Calculated properties

At the LDA level, Al substituting for Si (6-fold site) in Ge3Si3N8 (Imm2) (1 in 6) shows a net spin magnetic moment per cell of 0.903 Bohr magnetons and a max. atomic spin moment ms of 0.097 Bohr magnetons. According to PBEsol, Sb substituting for Te in rock-salt BaTe (Fm-3m) (1 in 16) has a net spin magnetic moment per cell of 1 Bohr magnetons and a max. atomic spin moment ms of 0.407 Bohr magnetons. At the r²SCAN+D3(BJ) level, a neutral As vacancy (next to 1 Al and 3 Ga) in Ga2AlAs3 (Cm) (30-atom cell) (remark: doubtful: the moment doesn't fit the electron count, so bands are partly filled on this k-mesh) shows a net spin magnetic moment per cell of 0.750 Bohr magnetons and a max. atomic spin moment ms of 0.123 Bohr magnetons. At the PBEsol level, a neutral Cd vacancy defect (site 4 of 6) in Cd₃Se₂Te (P3m1) (36 atoms/cell) (remark: doubtful) shows a net spin magnetic moment per cell of 0.141 Bohr magnetons and a max. atomic spin moment ms of 0.013 Bohr magnetons.